Simulation summary

According to GGA-PBEsol, BaCs<sub>2</sub>S<sub>4</sub>Zn<sub>2</sub> (space group C2/m) has an elastic Debye temperature of 197.5 K.

According to rVV10, IrSnTe<sub>4</sub> (space group P2/m) has an elastic Debye temperature of 191.8 K.

According to GGA-PBEsol, BeHgS<sub>4</sub>Zn<sub>2</sub> (space group R3m) has an elastic Debye temperature of 306.6 K.

According to r²SCAN, Ag<sub>3</sub>SSe<sub>3</sub>V (space group R3m) has an elastic Debye temperature of 146.6 K.